Simulation summary

- hexagonal Nb3SeS3(11-20) surface [P6_3/m]: r2SCAN+rVV10 work function 4.71 eV
- Ho2ScHfRe6Os2 [P3m1], (11-20) surface: r²SCAN work function 4.04 eV